Ru(0001) with one fcc-bound H atom per top-layer Ru atom, surface Ru atom (bonded to 2 H and 9 Ru, and to F of the adsorbate; level with the adsorbate-free surface's top heavy atom; one of 3 alike) beside reacted F2 (split into HF (with H from the slab, with no bond to the surface) and F (on Ru)), adsorbate coverage of 0.99 per nm² by r²SCAN on r²SCAN+rVV10 geometries (remark: other products may be lower) -> Bader charge of Ru (ground state) 0.27 e, Bader charge of Ru (with the core hole, counting its charge) -0.05 e
bare RuAl(110), surface Ru atom (bonded to 2 H, 6 Al and 4 Ru, and to B of the adsorbate; 0.3 Å above the adsorbate-free surface's top heavy atom) beside intact adsorbed B2H6, coverage 1.00 per nm² by r²SCAN on r²SCAN+rVV10 geometries (remark: at best metastable, as a reacted form is lower) -> Bader charge of Ru (ground state) -1.32 e, Bader charge of Ru (with the core hole, counting its charge) -1.23 e